{"compound": "wurtzite GaN", "space_group": "P63mc, #186", "system": "Au dopant on a Ga site (Au_{Ga}), charge +1, spin 3/2, about C3v symmetry, nucleus: Ga with 4 N at 1.93 to 1.95 Å, 3.24 Å from the atom with the most spin, mean of 6 alike", "method": "HSE", "CQ(⁶⁹Ga) [MHz]": 10.3, "ηQ": 0.45, "Voronoi atomic spin population ρ [electrons]": 0.002, "Ns↑ − Ns↓ in the atom's PAW sphere [electrons]": -0.003, "PAW-sphere p spin population of the atom [electrons]": -0.004, "Nd↑ − Nd↓ in the atom's PAW sphere [electrons]": 0.008}